Calculated properties

Ni4Ru3Al (Pmmm, orthorhombic) was studied in LDA (remark: doubtful: it includes the strain energy of another functional's geometry), where its E_form equals -0.1 eV/atom.
Within PBEsol, Ta3Mo5 (Imm2, orthorhombic) ((100)-plane biaxial strain: +2%) is found to have a calculated bandgap of 0.0 eV.
Within r2SCAN, Ba3CaCo2O8 (P-3m1, trigonal) (remark: not the ground state) is found to have a calculated bandgap of 1.0 eV.
Within r2SCAN, Rb2MnFeC6N6 (Fm-3m, cubic) is found to have a magnetic moment per atom of 0.3 μ_B/atom.